DFT results

DFT (PBEsol) run on PdNi7Ge4Si4 (space group Pm), +0.75% biaxial strain in the (001) plane finished: density of states within about 0.4 eV of the Fermi energy = 0.326 states/eV per atom
hybrid DFT (HSE06) run on ScSbTe3, 2D sheet (remark: doubtful) finished: ionization potential = 4.86 eV
DFT (LDA) run on KLiBi2O6 (space group R32), -3% uniaxial strain along [1-100] finished: V/N = 13.2 Å³/atom
DFT (PBEsol) run on AlScHf2O7 (space group C2) finished: D_calc = 6.638 g cm⁻³, mean nearest-neighbour distance = 1.893 Å, unit-cell edge length a = 7.051 Å, b lattice parameter = 7.447 Å, c-axis lattice parameter = 5.281 Å, lattice parameter β (conventional cell) = 102.6 degrees